DFT results

ordered AlAs₀.₅Sb₀.₅ [F4̄3m], (001) biaxial strain, ε = -0.5%; PBE; me*: 0.10 m_0
ordered CuS₀.₅Se₀.₅ [P6̄m2]; PBEsol; average volume per atom: 15.3 Å³ per atom